Compound & Symmetry & System & lab value & Functional & Remark & Result \\
\hline
cubic BaZrO$_3$ & Pm$\bar{3}$m & under uniaxial strain of +1% in the [111] direction & unstrained BaZrO3 (cubic perovskite, Pm-3m): band gap = 5.3 eV & RPBE & - & calculated energy gap 3.06 eV \\
W$_2$TeO$_9$ & Cmmm & - & - & HSEsol & - & calculated energy gap 1.66 eV \\
Cu2Cd3P10 & R3m & +0.5% uniaxial strain along [1-100] & - & PET-OMat-S (machine-learned potential) & - & cell volume per atom 19.9 Å³/atom \\
AuAl & R$\bar{3}$m & - & - & r²SCAN & - & electronic DOS in a window of about ±0.2 eV centered on the Fermi energy 0.323 states/eV per atom; average electron speed at the Fermi level 11.15 10⁵ m/s; arithmetic mean of the Voigt and Reuss shear moduli 19.56 GPa; Young's modulus (Voigt–Reuss–Hill average) 55.51 GPa; C$_{11}$ 109.9 GPa; C$_{12}$ 98.62 GPa \\
TeMoO$_6$ & P4/mmm & - & - & GGA-PBE & - & cell parameter a 5.390 Å; c 3.812 Å; volumetric mass density 4.790 g/cm³; average nearest-neighbor distance ⟨d$_{NN}$⟩ 1.901 Å \\
L12 NbCo$_3$ & - & - & - & PET-OMat-S (machine-learned potential) & - & cell volume per atom 12.1 Å³/atom \\
ordered HfSiSe$_{0.5}$S$_{0.5}$ & P4mm & under uniaxial strain of +1.5% in the [001] direction & - & SCAN & - & cell volume per atom 17.4 Å³/atom \\
ordered MoS$_{1.5}$Se$_{0.5}$ & - & atomically thin sheet & - & GGA-PBE & doubtful & reciprocal of the direction-averaged inverse hole effective mass 0.604 m_e \\
AgCu$_5$Sn$_2$ & Pm & under biaxial strain of +1% in the (001) plane & - & MS2 & - & electronic DOS in a window of about ±0.2 eV centered on the Fermi energy 0.265 states/eV per atom \\
Al3PAs2 & P63mc & on the lattice of Ga3PAs2 & - & LAK & - & calculated energy gap 2.28 eV \\
Ti3Co3GeSi2 & P-62m & +1% uniaxial strain along [1-100] & - & GGA-PBE & - & calculated energy gap 0.00 eV \\
cubic WO$_3$ & - & - & - & GGA-PBEsol & - & arithmetic mean of the Voigt and Reuss shear moduli 130.6 GPa; Young's modulus (Voigt–Reuss–Hill average) 332.9 GPa; C$_{11}$ 648.2 GPa; C$_{12}$ 45.88 GPa; C$_{44}$ 68.72 GPa \\